According to a mean-field microkinetic model on RPBE//rev-vdW-DF2 (worse than guessing on published processes), thermal ALD of MoSi2 by sequential MoF5 and then SiH4 exposures on Mo/Si-terminated tetragonal-phase MoSi2(110) (doses: 10 Pa for 2 s then 100 Pa for 10 s, with 5 s purges) (remark: this model missed its lab check; growth from the precursor alone may be false; some by-products' volatility is assumed; self-limited growth; the amount may depend on the film's assumed reach) has a net Mo gain per ALD cycle at a substrate temperature of 300 °C of 0.40 atoms/nm², a net Si gain per ALD cycle at a substrate temperature of 300 °C of 0.81 atoms/nm², a net Mo gain per ALD cycle at a substrate temperature of 400 °C of 2.9 atoms/nm² and a net Si gain per ALD cycle at a substrate temperature of 400 °C of 5.8 atoms/nm².